Simulation summary

With r²SCAN, we obtain for the Y2PtSi (010) surface in Amm2 (film 5.9 angstroms in thickness) a WF of 3.65 eV.

Calculations on the (101) surface of Sr5Mg4Zn in P4/mmm (8.0 Å film) with r²SCAN yield a WF of 2.90 eV.

Calculations on the (001) surface of BaMg2Au in Cmcm (8.4 Å film) with PBEsol+D3 yield a WF of 3.24 eV.

With GGA-PBEsol, we obtain for the (10-10) surface of TaAs in P63/mmc (8.7 Å film) a WF of 4.39 eV.

With DFT-LDA, we obtain for the ordered W0.5Mo0.5Ru3 (10-11) surface in P-3m1 (film 8.3 angstroms in thickness) a WF of 4.79 eV.

With HSE, we obtain for a (101) film of Pt4AgCu5 (about 8 Å thick ({501} on the underlying tetragonal axes), with Ni for the outermost Cu) (remark: doubtful) a WF of 4.75 eV.

With GGA-PBEsol, we obtain for the NdTeCl (001) surface in P4/nmm (film 8.0 angstroms in thickness) a WF of 5.61 eV.

Calculations on the Cs2BiF6 (10-10) surface in P-3m1 (film 22.4 angstroms in thickness) with HSE yield a WF of 5.33 eV.

With HSE, we obtain for the (110) surface of AgCuAl3 in I4mm (4.0 Å film) a WF of 4.28 eV.

Calculations on the WCoGe (10-10) surface in P-62m (film 10.4 angstroms in thickness) with HSE12s (remark: doubtful: the cells may differ in a second way, such as a distortion that only some of them made, so their differences needn't come from the stated change) yield a WF of 4.31 eV.

Calculations on the Pt5PdGe2Si (010) surface in Amm2 (film 22.8 angstroms in thickness) with HSE12s yield a WF of 4.96 eV.

Calculations on the (10-10) surface of layered LiMoO2 in R-3m (6.4 Å film) with vdW-DF yield a WF of 3.58 eV.

With r2SCAN+SOC, we obtain for the VAu3 (101) surface in P4/nmm (film 9.1 angstroms in thickness) a WF of 4.81 eV.

Calculations on the ZrPtSi2 (001) surface in Cmcm (film 5.9 angstroms in thickness) with HISS yield a WF of 4.29 eV.

Calculations on the BaPdGe (110) surface in P213 (film 14.3 angstroms in thickness) with HSE yield a WF of 2.33 eV.

With r²SCAN, we obtain for the ThSi2-type yttrium disilicide (110) surface (film 5.5 angstroms in thickness) a WF of 3.89 eV. In experiments on YSi2 (phase not stated), the work function is 3.26 eV.

Calculations on a sheet of MoVS3Se in Pm (2 layers) with HISS (remark: doubtful) yield a WF of 5.82 eV.

Calculations on the (010) surface of BaCu2Al in Pmmn (6.9 Å film) with vdW-DF2 yield a WF of 3.24 eV.

Calculations on a film, in (110) orientation, of Sc2RuSn (≈9-Å-thick layer with the outermost Ru substituted by Rh, indices in the ordered crystal's lattice basis) with r2SCAN-L yield a WF of 3.84 eV.

Calculations on the Nb2Pt3 (001) surface in Immm (film 7.1 angstroms in thickness) with GGA-PBEsol yield a WF of 5.38 eV.

With GAM, we obtain for the Sc5RhGa4 (101) surface in P4/mmm (film 12.9 angstroms in thickness) a WF of 3.27 eV.

Calculations on a film, in (110) orientation, of TaPt5 (around 14 Å thick, {311} surface in the parent cubic setting) with r²SCAN yield a WF of 5.34 eV.

With DFT-LDA, we obtain for a 2D sheet of Hf4SnSe9Te in Cm (2-layer) (remark: doubtful) a WF of 5.59 eV.

Calculations on the Zr2V3Ir (10-10) surface in P63/mmc (film 4.4 angstroms in thickness) with HSE12s yield a WF of 3.49 eV.

Calculations on the ScAl2 (10-10) surface in P63/mmc (film 13.8 angstroms in thickness) with HSE yield a WF of 3.64 eV.

With GGA-PBEsol, we obtain for a film, in (110) orientation, of Mn2Fe3Co2 (≈11-Å-thick layer with the outermost Co substituted by Pt, indices in the ordered crystal's lattice basis) (remark: doubtful: the cells may be in different spin or electronic states, so their differences needn't come from the stated change) a WF of 4.94 eV.

With GGA-PBEsol, we obtain for the Ti2PtAl3 (010) surface in Cmmm (film 12.0 angstroms in thickness) a WF of 4.15 eV.

Calculations on the YCo2Ge2 (100) surface in P4/nmm (film 6.0 angstroms in thickness) with GGA-PBEsol yield a WF of 4.11 eV.

With HSE, we obtain for the (10-10) surface of Mo2CoNi2Si4 in P-3m1 (9.8 Å film) a WF of 4.59 eV.

With HSE, we obtain for the TiAg2Cu3Al4 (010) surface in Cm (film 4.1 angstroms in thickness) a WF of 4.33 eV.

Calculations on the CrRh3 (111) surface in Pm-3m (film 8.6 angstroms in thickness) with GGA-PBEsol yield a WF of 5.04 eV.

Calculations on the Ca3PdIn3Sn2 (10-10) surface in P-62m (film 13.1 angstroms in thickness) with HSE yield a WF of 3.48 eV.